crystal & system & method & remark & initial-state Ga 1s binding-energy shift (relative to its element's mean in the defect-free film) [eV] & initial-state Ga 1s binding-energy shift (relative to the same atom without the defect) [eV] \\
\hline
low-density a-InGaZnO$_4$ (ρ = 5.24 g/cm³) & Ga atom (bonded to 4 O; 3.51 Å from the defect) at interstitial H (charge -1; as H on metal; nearest metals Ga at 1.6 Å, Zn at 2.4 Å, Zn at 2.4 Å, Zn at 2.8 Å and In at 3.0 Å) & DFT-r2SCAN & not checked against measurements; a learned potential made the glass; usually not the lowest form at this charge; without the cell's charged background, about 0.2 eV higher per unit of positive charge; with the core hole its sign may differ & -0.08 & 0.00 \\